First-principles data

Zr7Ir2Te2 (Imm2), 193Ir Mössbauer spectrum by r2SCAN → quadrupole splitting ΔEQ of Ir 4.99 mm/s, Vzz(Ir) 31.4 ×10²¹ V/m², Ir-site field-gradient asymmetry parameter 0.42
MnRhTiS4 (Cm) by r2SCAN → 1D u_rms(Mn) at 298 K 0.100 Å, 1D u_rms(Rh) at 298 K 0.079 Å, 1D u_rms(Ti) at 298 K 0.084 Å, 1D u_rms(S) at 298 K 0.084 Å
ScZrAu2Zn2 (P-3m1), 197Au Mössbauer spectrum by r2SCAN → quadrupole splitting ΔEQ of Au 4.01 mm/s, Vzz(Au) 37.8 ×10²¹ V/m², Au-site field-gradient asymmetry parameter 0.00
Mo2B on an InAlP2(001) substrate by r2SCAN → interfacial energy 1.20 J/m²
Rb3MgHg2F9 (P-3m1) by r2SCAN → Vzz(Hg) -0.69 ×10²¹ V/m², Hg-site field-gradient asymmetry parameter 0.00
Ir2Sn2Sr (No. 139) by r2SCAN → Vzz(Ir) -6.06 ×10²¹ V/m², Ir-site field-gradient asymmetry parameter 0.00
P-421m AgYTe2(001) on I-43d Bi4Ge3O12(100) by r2SCAN+rVV10 with HSE06 band edges (remark: this method missed its lab check) → band offset CBM(AgYTe2) − CBM(Bi4Ge3O12) -0.29 eV
manganite (manganese(III) oxide hydroxide) by r2SCAN+U → 1D u_rms(Mn) at 298 K 0.067 Å, 1D u_rms(O) at 298 K 0.076 Å, 1D u_rms(H) at 298 K 0.128 Å
InLaOP (No. 166) by r2SCAN → polaron mass for electrons 2.6 m₀, polaron effective mass mp* (holes) 2.7 m₀
monoclinic Nb2Se3(10-1) contact to orthorhombic Bi2S3(100) by r2SCAN+rVV10 with HSE06 band edges (remark: this method failed a lab check: a barrier's change between two metals on one substrate) → ΦBn -0.04 eV
pyrochlore thulium dititanate, titanium monovacancy, in the growth environment that most promotes this defect by r2SCAN with HSE06 band edges → charge-state +3 formation energy (EF at the VB maximum) 1.17 eV
CaCrLaO6Ti (No. 7) by r2SCAN + SOC → magnetocrystalline anisotropy coefficient 0.0098 MJ/m³, MCA energy 0.0071 meV per magnetic atom
LiI (Fm-3m) by r2SCAN+D4 → highest phonon frequency as q → 0 including the nonanalytic term 281 1/cm, ωLO(Γ) 281 1/cm
BaCaGe (No. 62), electron carriers by r2SCAN + SOC (remark: The undoped crystal's own electrons and holes change the coefficient by 10 μV/K or more up to 10¹⁸ per cm³ at 600 K and up to 10¹⁹ at 900 K, and the second set's often at heavier doping and lower temperature too. Those values hang on the gap, and on giving electrons and holes the same relaxation time. r2SCAN usually makes a gap too narrow. HSE06 gives these bands a gap of 0.68 eV) → maximum power factor per unit relaxation time (PF/τ) at 600 K 10 ×10¹⁰ W/(m K² s), maximum power factor per unit relaxation time (PF/τ) at 900 K 18 ×10¹⁰ W/(m K² s)
AuGa3Ge2La3 (No. 189) by r2SCAN → Vzz(Au) -6.68 ×10²¹ V/m², Au-site field-gradient asymmetry parameter 0.00
bütschliite C2CaK2O6, at 300 kelvin by r2SCAN → κph 2.3 W/m·K, isotopically pure lattice thermal conductivity 2.3 W/m·K, lattice thermal conductivity including grain-boundary scattering (100 nm grains) 2.0 W/m·K, lattice thermal diffusivity 1.1 mm²/s, Cv-weighted anharmonic phonon linewidth as % of frequency 3.7
Co2HfZn (No. 123) by r2SCAN + SOC → magnetocrystalline anisotropy coefficient -0.42 MJ/m³, MCA energy -0.071 meV per magnetic atom
As3Sr2Zn2 (No. 12), electron carriers by r2SCAN + SOC (remark: The undoped crystal's own electrons and holes change the coefficient by 10 μV/K or more up to 10¹⁹ per cm³ at 600 K and up to 10²⁰ at 900 K, and the second set's often at heavier doping and lower temperature too. Those values hang on the gap, and on giving electrons and holes the same relaxation time. r2SCAN usually makes a gap too narrow. HSE06 gives these bands a gap of 0.65 eV) → thermoelectric power (TEP) at 900 K with doping of 1e+18 per cubic centimetre -2 μV K⁻¹
ClGdO4W (No. 12) by r2SCAN → Gd a-axis RMS displacement at 298 K 0.083 Å, root mean square displacement (RMSD) of Gd along the crystallographic b axis at 298 K 0.090 Å, rms thermal displacement of Gd atoms parallel to c at 298 K 0.084 Å, W a-axis RMS displacement at 298 K 0.079 Å, root mean square displacement (RMSD) of W along the crystallographic b axis at 298 K 0.098 Å, rms thermal displacement of W atoms parallel to c at 298 K 0.077 Å
Mn3NiPt12 (No. 123) by r2SCAN + SOC → orbital magnetic moment of nickel with spins along c 0.044 Bohr magnetons, Ni orbital magnetic moment (spin quantization axis along a) 0.048 Bohr magnetons
Y6AlSe4 (Cmcm) by r2SCAN+rVV10 → average atomic basin volume of yttrium from Bader analysis 18.5 Å^3, average atomic basin volume of aluminum from Bader analysis 41.2 Å^3, average atomic basin volume of selenium from Bader analysis 31.0 Å^3
Sr2BiV3O11 (P-1), Si on V's site, site 2i at 0.37 0.58 0.24, in the growth that favours it most by r2SCAN with HSE06 band edges (remark: further charges may be stable) → charge-state 0 formation energy (EF at the VB maximum) 1.45 eV, charge-state -1 formation energy (EF at the VB maximum) 2.68 eV
R-diniobium pentoxide, hafnium dopant on a niobium site by r2SCAN with HSE06 band edges → unpaired-electron count n_unp at a net charge of +1 0.00
S4Se2W3 (No. 156), p-type carriers by r2SCAN + SOC (remark: The undoped crystal's own electrons and holes change the coefficient by 10 μV/K or more up to 10¹⁹ per cm³ at 900 K, and the second set's often at heavier doping and lower temperature too. Those values hang on the gap, and on giving electrons and holes the same relaxation time. r2SCAN usually makes a gap too narrow. HSE06 gives these bands a gap of 1.06 eV) → maximum S²σ/τ at 600 K for abs(S) ≥ 100 μV/K 5.8 ×10¹⁰ W/(m K² s), maximum S²σ/τ at 900 K for abs(S) ≥ 100 μV/K 14 ×10¹⁰ W/(m K² s)
Cl2OY2 (No. 12) by r2SCAN+rVV10 → ΔE_hull 35 meV atom⁻¹, atomization energy per atom 5.65 eV atom⁻¹, crystallographic density Dx 3.78 g/cm3
junction between GaSb0.4375As0.5625 and GaSb0.6875P0.3125, coherently strained to (001)-oriented InP by HSE06 + SOC → band offset CBM(GaP0.3125Sb0.6875) − CBM(GaAs0.5625Sb0.4375) 0.341 eV, calculated band gap Eg of GaSb0.6875P0.3125 0.926 eV
antiperovskite MgCo3C (Pm-3m) by r2SCAN + SOC → magnetocrystalline anisotropy coefficient -1.39 MJ/m³, MCA energy -0.23 meV per magnetic atom
Ca3N6Pu2Ti (No. 8) by r2SCAN → ΔHf -1.48 eV atom⁻¹
Ag3F7Pd (No. 8) by r2SCAN shifted to the HSE06 gap → absorption coefficient at 589 nm from direct transitions 31 per μm
Gd2O14S2Te2Zn (No. 2), at 300 kelvin by r2SCAN → phonon frequency at which cumulative κ_lat reaches 90% of the total 158 1/cm
chalcopyrite-type zinc germanium diphosphide by r2SCAN → polaron effective mass mp* (holes) 0.39 m₀
Sr2TiIrO6 (C2/m) by r2SCAN → Ir-site μ_spin magnitude (incl. SOC) 0.04 Bohr magnetons, net spin magnetic moment including spin–orbit interaction 0.08 μB per formula unit